Formula & Space group & Method & Remark & Phonon-limited basal-plane resistivity at room temperature [μΩ·cm] & Phonon-limited resistivity along the c axis at room temperature [μΩ·cm] & EPC constant λ & Mean free path of electrons at room temperature [nm] \\
\hline
AgLaRu2Ge2 & P4mm & r2SCAN & doubtful & 50.95 & 176.1 & 0.283 & 6.479 \\
Ag₂CaSr & No. 123 & r2SCAN & - & 14.57 & 15.00 & 0.408 & 8.655 \\